Computed values

1. bare (110) face of molybdenum, inhibitor layer of aniline (bound by aniline → C6H6N* + ½ H2), slab cell with a surface area of 1.54 nm²: r²SCAN+rVV10 (remark: this method missed its lab check on layers' densities and losses) saturation coverage (until sites run out or further molecules gain over 2.0 eV less than the first) 2.6 molecules per nm²
2. hydroxyl-covered monoclinic HfO2(-111) with OH densities of 2.3 nm⁻² (terminal) and 2.3 nm⁻² (bridging), Si atom (in C6H15O3Si; bonded to 3 O, and to 2 O of the surface) of the adsorbed product of the step O-H* + Si(OEt)4 → O-Si(OEt)3* + EtOH, 0.76 nm⁻² coverage: PBEsol ΔSCF on r²SCAN+rVV10 geometries (remark: not checked against measurements; the product may have lower forms) core-level Si 2p3/2 binding-energy shift (relative to Si bonded to 4 O in gaseous Si(OEt)4) -0.42 eV
3. single gas-phase pair of neutral Zr and Mo atoms, in the lowest electronic state located: scalar-relativistic r²SCAN highest occupied orbital energy (0.3 Å apart) -1.29 eV, highest occupied orbital energy (0.35 Å apart) -2.91 eV, highest occupied orbital energy (0.4 Å apart) -1.28 eV, highest occupied orbital energy (0.45 Å apart) -3.10 eV, highest occupied orbital energy (0.5 Å apart) -3.26 eV, highest occupied orbital energy (0.6 Å apart) -3.32 eV
4. wurtzite gallium(III) nitride, P dopant on a N site complexed with a missing N atom, charge +1, atom: N with 4 Ga at 1.91 to 1.99 Å, 3.2 Å from the defect: r²SCAN ΔSCF (remark: such values missed their lab check) core-level N 1s binding-energy shift (relative to the perfect crystal) 0.59 eV, initial-state part of the N 1s shift (relative to the perfect crystal) 0.69 eV, final-state (screening) part of the N 1s shift (relative to the perfect crystal) -0.10 eV
5. cubic yttrium(III) oxide, Cl dopant on an O site, minimum-energy configuration at every charge state: HSE06 (remark: not checked against measurements) change in formation energy at a hydrostatic volume change of -1.5% (charge +1, Fermi level at the valence band top) 166 meV, change in formation energy at a hydrostatic volume change of +1.5% (charge +1, Fermi level at the valence band top) -164 meV, change in formation energy at -2% biaxial strain in the (001) plane in the most favourable orientation (charge +1, Fermi level at the valence band top) 176 meV, change in formation energy at +2% biaxial strain in the (001) plane in the most favourable orientation (charge +1, Fermi level at the valence band top) -227 meV, change in formation energy at -1% strain under uniaxial stress along [110] in the most favourable orientation (charge +1, Fermi level at the valence band top) -5 meV, change in formation energy at +1% strain under uniaxial stress along [110] in the most favourable orientation (charge +1, Fermi level at the valence band top) -102 meV
6. amorphous multicomponent oxide with In, Ga and Zn cations in a mole ratio of 3:1:1, O atom (bonded to 3 In and 1 Ga; 3.68 Å from the defect) at interstitial H (charge -1; as H on metal; nearest metals In at 1.8 Å, Ga at 1.8 Å, In at 3.1 Å, Ga at 3.1 Å and In at 3.4 Å): LAK on r²SCAN geometries (remark: such values missed their lab check; a learned potential made the glass; usually not the lowest form at this charge; the sign means little, as η is near 1) quadrupole coupling C_Q of ¹⁷O -2.37 MHz
7. the aqueous cleavage of the Si-Si bond of Si(OH)3-SiH3 (a cluster model of silicon) by NH2O⁻, 3 further explicit waters, etchant at 1 mol/L, associative path: LC-ωPBE-D3(BJ)/SMD//B3LYP-D4 (remark: this method missed its lab check; B3LYP-D4 and ωB97M-V disagree, so the saddle may be misplaced) Gibbs energy barrier at 25 °C (largest rise from the reactants or any minimum reached first) 56.7 kJ/mol, log10 of the Eyring rate per bond in s⁻¹ (25 °C, 1 mol/L of etchant) 2.9
8. cubic diamond (carbon), substitutional F atom, defect density 1e20 cm-3, -1 charge state, 2 unpaired spins, electron-phonon scattering not included: r²SCAN + T-matrix and Boltzmann transport (remark: this method missed its lab check on dopants that give free carriers; leaves out scattering by the defect's spin or reorientation) reduction of the lattice thermal conductivity at 300 K 74 %, added thermal resistivity at 300 K 1.2 m K/kW
9. cubic nickel monoaluminide (#221), antisite disorder, long-range order parameter S = 0.51, with 1 fully ordered and 0 fully disordered, static lattice, directionally averaged: PBEsol + Kubo-Greenwood (remark: not checked against measurements; a cell changed shape, which a film might not allow) residual resistivity 69.9 μΩ cm
10. amorphous silicon oxycarbide with 9% C and no H (modelled as Si42C10O64), one He atom, at one cell's bottleneck, in a ring of 12 Si, 1 C and 11 O atoms, centred 2.86 Å from the nearest atom of the undisturbed glass, closest contact He to O 2.87 Å: transition-state theory on r²SCAN+rVV10 (remark: not checked against measurements; the glass is a bond-switching model; the top is approximate, as no saddle converged; uncertain by an order of magnitude or more; a real film may be far more permeable) log10 of the permeability in mol/(m s Pa) (that cell's, dilute gas, 25 °C) -12.3, log10 of the permeability in mol/(m s Pa) (that cell's, dilute gas, 200 °C) -12.2, log10 of the permeability in mol/(m s Pa) (that cell's, dilute gas, 400 °C) -12.2, log10 of the permeability in mol/(m s Pa) (that cell's, dilute gas, 900 °C) -12.1
11. the gas-phase dissociation W(CO)2(N2) → W(CO)(N2) + CO: CCSD(T)//ωB97X-D3(BJ) (remark: not checked against measurements; some of this molecule's thresholds have a large triples correction; a ground state's spin is unsure) bond dissociation energy at 0 K 2.69 eV
12. HfO2 (monoclinic, (001) orientation) on SiO2 (amorphous), Si atom (bonded to 2 O at 1.67 to 2.00 Å and 1 Si at 2.58 Å; 3.3 Å from the defect's centre; 2.6 Å into the amorphous SiO2 from the interface) at interstitial Hf (charge -2; 1.1 Å into the amorphous SiO2 from the interface) in a stack: HSE06 (remark: one small model of the interface; includes a wider rearrangement of the stack; atoms move off their sites) intrinsic-atomic-orbital (IAO) charge of Si (ground state) 0.44 e
13. gaseous Li(Me-amd), name: (N,N'-dimethylacetamidinato)lithium: PBE0-D3(BJ)//ωB97X-D3(BJ) (remark: not checked against measurements) vertical ionization energy 6.66 eV, adiabatic ionization energy 6.42 eV
14. the reaction CH2C(OH)CHCO* → CH2C(O)CHCO* + H* on Ru(0001): rev-vdW-DF2 (remark: not checked against measurements) reaction energy (each species adsorbed separately) -0.54 eV
15. the gas-phase dissociation MgCl(NH2) → MgCl + NH2: CCSD(T)//ωB97X-D3(BJ) (remark: not checked against measurements) bond dissociation energy at 0 K 3.59 eV
16. *Al(CH3O)Cl2 → *Al(CH3O)Cl + *Cl on Al3Ta(110) (Al-terminated): r²SCAN+rVV10//rev-vdW-DF2 (remark: this method puts whole depositions too far uphill) reaction energy (each species adsorbed separately) 0.65 eV
17. gas-phase reaction ScCl3(NH2Me) → ScCl3 + MeNH2: ωB97M(2)//PBE0-D3(BJ) (remark: not checked against measurements) bond dissociation enthalpy at 298 K 171.3 kJ/mol
18. cubic iridium (#225), free-standing 1.11 nm thick (111) film, 5 atomic planes, ordered array of 7.8 F adatoms per nm² on the upper surface, at 300 K, current flow in the [10-1] direction: r2SCAN (remark: not checked against measurements) ballistic conductance per width (Fermi level shifted by -0.2 eV) 21.2 G₀/nm, ballistic conductance per width (Fermi level shifted by -0.1 eV) 21.6 G₀/nm, ballistic conductance per width (Fermi level shifted by +0.1 eV) 19.9 G₀/nm, ballistic conductance per width (Fermi level shifted by +0.2 eV) 20.0 G₀/nm
19. bare (110) face of tungsten, dimethylbis(methylcyclopentadienyl)hafnium adsorbed, slab cell with a surface area of 1.13 nm²: transition-state theory on optB88-vdW//r²SCAN+rVV10 (remark: not checked against measurements; crowded by its periodic images; the adsorbed molecule has a nearly broken bond) Arrhenius activation energy of molecular desorption (250 °C) 2.13 eV, log10 of the rate constant of molecular desorption in s⁻¹ (150 °C) -4.9, log10 of the rate constant of molecular desorption in s⁻¹ (250 °C) 0.0, log10 of the rate constant of molecular desorption in s⁻¹ (350 °C) 3.2, log10 of the rate constant of molecular desorption in s⁻¹ (450 °C) 5.6
20. a-Si3N4 with 4.3 NH2/nm² and 4.3 NH/nm², full inhibitor layer of hexanethiol (bound by HexSH → C6H13S* + H*, opening a bond of the surface), grafting density 2.6 molecules/nm², 1.16 nm² simulation cell: r²SCAN+rVV10 (remark: one patch of a glass that a learned potential made; sensitive to the site; the slab has a lower form; this layer may not form) mean length of the S-Si bonds to the surface 2.17 Å, mean Bader charge of a molecule's largest adsorbed fragment -0.73 e, change in the cell's dipole moment from the uninhibited surface (positive if its positive end points outward) 0.07 e Å
21. α-cristobalite SiO2(101) with 4.9 single silanols per nm², band of the symmetric C-H stretch of CH2 bonded to two C (one mode per cell) at the reacting site after the step O-H* + Si(nPr)(OMe)3 → O-Si(nPr)(OMe)2* + MeOH, 1.6 nm² cell: PBEsol (remark: not checked against measurements; the product may have lower forms; rough, from few k-points) infrared intensity (per cell, summed over both in-plane directions) 26 km/mol
22. orthorhombic Ti3B4 (#71), r2SCAN-optimized geometry with lattice parameters a < b < c: r2SCAN ballistic conductance per area (across the (111) plane) 0.611 ×10¹⁵ S/m²
23. Li2PtH2 (Immm), r2SCAN structure, axes a < b < c: r2SCAN product ρλ of resistivity and mean free path (constant mean free path, along a) 15.8 ×10⁻¹⁶ Ω m², product ρλ of resistivity and mean free path (constant mean free path, along b) 23.0 ×10⁻¹⁶ Ω m², product ρλ of resistivity and mean free path (constant mean free path, along c) 527 ×10⁻¹⁶ Ω m², product ρλ of resistivity and mean free path (constant mean free path, from the conductivity's mean over directions) 27.7 ×10⁻¹⁶ Ω m²
24. 4H-SiC (P63mc), As on Si's site next to a vacancy of C, 4H polytype, charge 0, spin 1/2, on the hexagonal site of Si and the quasi-cubic site of C, about Cs symmetry, nucleus: C with 4 Si at 1.88 to 1.89 Å, 1.88 Å from the atom with the most spin: HSE06 principal ¹³C hyperfine value (smallest in size) 28.8 MHz, principal ¹³C hyperfine value (middle in size) 29.4 MHz, principal ¹³C hyperfine value (largest in size) 40.8 MHz, core-polarization part of the isotropic ¹³C hyperfine coupling -3.26 MHz
25. H2O adsorbed on zinc-blende ZnS(110), with one H2S for each top Zn, a third of them split into SH and H, not dissociated, surface concentration 0.82E14 cm-2: ωB97M-V//r²SCAN+rVV10 (remark: not checked against measurements; the surface is metastable, as it has a lower form) adsorption energy (negative if bound) -0.51 eV
26. Mo monomer on Co(10-10): transition-state theory on RPBE (remark: the same calculation in r2SCAN+rVV10 missed its lab check on barriers; functionals disagree on its spin) rate per path of hopping in the second easiest direction (25 °C) 2.5e-08 s⁻¹, rate per path of hopping in the second easiest direction (100 °C) 0.00025 s⁻¹, rate per path of hopping in the second easiest direction (250 °C) 8.9 s⁻¹, rate per path of hopping in the second easiest direction (400 °C) 3000 s⁻¹
27. dissociation AlH(acac)* → AlH* + acac* on the Al/Sc-terminated Al3Sc(111) surface, acac: acetylacetonate: rev-vdW-DF2 (remark: this method missed its lab check; DFT didn't follow the whole path) activation barrier from the adsorbed reactant 0.67 eV
28. reactant complex of the gas-phase ligand exchange Al(CH3CH(CH3)O)(CH3)2 + AlCl3 → Al(CH3)2Cl + Al(CH3CH(CH3)O)Cl2, spin singlet: ωB97X-D3(BJ) entropy at 298 K and 1 bar relative to the separated reactants -201.6 J/(mol K), Al-Al distance (additional bond between the two reactants) 2.78 Å, Al-Al Mayer bond order (additional bond between the two reactants) 0.15, C-Al distance (additional bond between the two reactants) 2.04 Å, C-Al Mayer bond order (additional bond between the two reactants) 0.75, total Hirshfeld charge on the first reactant's atoms 0.09 e
29. adsorbate-free Rh (111) facet, C atom (bonded to 2 H and C, and to Rh of the surface; one of 2 alike) of intact adsorbed C2H4, 1.01 nm⁻² coverage: r²SCAN ΔSCF on r²SCAN+rVV10 geometries (remark: not checked against measurements) core-level C 1s binding-energy shift (relative to C bonded to 2 H and C in gaseous C2H4, after adding the adsorbate-free surface's work function) -1.91 eV, initial-state part of the C 1s shift (relative to C bonded to 2 H and C in gaseous C2H4, after adding the adsorbate-free surface's work function) 1.53 eV, final-state (screening) part of the C 1s shift (relative to C bonded to 2 H and C in gaseous C2H4, after adding the adsorbate-free surface's work function) -3.44 eV
30. AlN (P63mc), ordered alloy with Sb on 1 of 8 N sites, wurtzite structure, neutral Al8N7Sb cell of symmetry P3m1, in tension along [0001], other stresses relaxed: PBEsol (remark: not checked against measurements; earlier instabilities weren't tested) ideal tensile strength (first peak of the true stress) 21.8 GPa, engineering tensile strain at the peak stress 10 %, change in the ideal tensile strength from the pure host's -47.1 %
31. amorphous TiO2 with 4.1 OH/nm², reaction O-H* + Ru(tmm)(CO)3 → O-Ru(CO)3(tmm·H)* (Ru(tmm)(CO)3 = tricarbonyl(trimethylenemethane)ruthenium) at a full inhibitor layer of trimethoxy(propyl)silane (bound by Si(nPr)(OMe)3 + H* → SiC5H13O2* + CH4O; 2.0 per nm²), less one molecule per cell,, slab cell with a surface area of 1.46 nm²: r²SCAN+rVV10 (remark: one patch of a glass that a learned potential made) reacting H-C distance at the transition state 2.06 Å, reacting Ru-O distance at the transition state 2.70 Å, reacting O-H distance at the transition state 0.98 Å, reacting Ru-C distance at the transition state 3.11 Å
32. F-43m 3C-SiC with Sn impurities filling 3.12% of the Si sites (N_Sn = 1.5×10²¹ cm⁻³), periodic charge-neutral doping, pristine r2SCAN lattice constants: r2SCAN (remark: not checked against measurements) mean linear lattice strain if the cell were freed 0.497 %, linear lattice strain per dopant density 3.29 Å³, calculated change in the band gap from the dopants' lattice strain alone 0.010 eV